Q: What does r2SCAN give for ZrSi3 (Cmcm)?
A: The bulk modulus B is 125 GPa.

Q: What does r²SCAN+rVV10 give for KInO₂ (R-3m)?
A: The bulk modulus B is 105 GPa.

Q: What does PBEsol give for Sc₂Hf₄Al₃ (P6₃/mcm)?
A: The bulk modulus B is 102 GPa.

Task: estimate the r2SCAN result for NiZnAl2 (P42/mnm).
Answer: bulk modulus B 114 GPa

Q: What does r2SCAN give for Ti2ReCo (Fm-3m)?
A: The bulk modulus B is 200 GPa.

Task: estimate the r2SCAN result for TlY₂Ta₃O₁₂ (P2/c).
Answer: bulk modulus B 126 GPa

Task: estimate the r2SCAN result for Ti₂GaN (R-3m).
Answer: bulk modulus B 168 GPa
As measured, Ti2GaN (hexagonal) has a bulk modulus of 189 GPa (from compression to about 50 GPa).

Task: estimate the r2SCAN result for Hf₃P (I-4).
Answer: bulk modulus B 143 GPa

Task: estimate the r²SCAN+rVV10 result for rock-salt ScAs (Fm-3m).
Answer: bulk modulus B 94 GPa

Q: What does r2SCAN give for Co₂ZrAl (Fm-3m)?
A: The bulk modulus B is 150 GPa.

Q: What does r2SCAN give for HfNiAl (P-62m)?
A: The bulk modulus B is 158 GPa.

Q: What does r2SCAN give for Ti₃P (P4₂/n)?
A: The bulk modulus B is 150 GPa.